ZrN (space group Fm-3m), freestanding 0.49 nm (110) film, 3 atomic layers thick, [1-10] transport at 300 K, states projected onto atom-centered spheres by DFT-r2SCAN (remark: magnetic here, unlike the bulk, perhaps spuriously) → share of the ballistic conductance (layer 1 from the top, Zr/N) 41.2 %, share of the ballistic conductance (layer 2 from the top, Zr/N) 17.6 %